First-principles data

At the r2SCAN+rVV10 level, Rb2TcBrCl5 (I4mm) shows an effective mass of electrons of 2.60 m₀.
At the r2SCAN+rVV10 level, Ba5Sb2OS (P4/mmm) shows an effective mass of electrons of 0.30 m₀.